Simulation summary

We ran r²SCAN+rVV10 on Rb4PaU3S8 (space group R-3m) and found that its calculated energy gap is 0.00 eV. When MgOs2O6 (space group P42/mnm) is calculated with HSE06 hybrid DFT, the calculated energy gap is 1.51 eV. We ran HSE06 hybrid DFT on K4BaF6 (space group R-3c) and found that its calculated energy gap is 7.46 eV. When Ti₅VN₆ (titanium vanadium nitride) (space group No. 12) is calculated with HSE06 hybrid DFT, the calculated energy gap is 0.00 eV. When TaNbGaC (space group P-3m1) is calculated with r2SCAN meta-GGA, the calculated energy gap is 0.00 eV. When Ra₄NpN₅ (radium neptunium nitride) (space group No. 79) is calculated with HSE06 hybrid DFT, the calculated energy gap is 1.52 eV. We ran r²SCAN+rVV10 on Al₂Te₂Se (space group No. 44) and found that its calculated energy gap is 2.23 eV. We ran HSE06 hybrid DFT on Cs₄B₂S₅ (space group No. 8) and found that its calculated energy gap is 2.75 eV. We ran HSE06 hybrid DFT on Bi14PdBr16 (space group P-1) and found that its calculated energy gap is 1.55 eV. When Ag₂RhF₅ (silver rhodium fluoride) (space group No. 63) is calculated with HSE06 hybrid DFT, the calculated energy gap is 2.56 eV. We ran r2SCAN meta-GGA on Zr₂GeSb (space group No. 166) and found that its calculated energy gap is 0.00 eV. We ran HSE06 hybrid DFT on SrGeV2O8 (space group C2/m) and found that its calculated energy gap is 4.61 eV. When Na₂SeF₆ (space group No. 162) is calculated with HSE06 hybrid DFT, the calculated energy gap is 5.69 eV. We ran r2SCAN meta-GGA on BiSc₆P₂Te₃ (space group No. 12) and found that its calculated energy gap is 0.00 eV. We ran HSE06 hybrid DFT on Cs₂CaCd₂Se₄ (cesium calcium cadmium selenide) (space group No. 12) and found that its calculated energy gap is 2.52 eV. When La3Ga8 (space group Immm) is calculated with r2SCAN meta-GGA, the calculated energy gap is 0.00 eV.